* gaseous AlH2F: r2SCAN+rVV10 dimerisation energy per dimer formed, with bound dimers negative -2.07 eV
* gaseous InF2(C2H5): r2SCAN+rVV10 dimerisation energy per dimer formed, with bound dimers negative -2.28 eV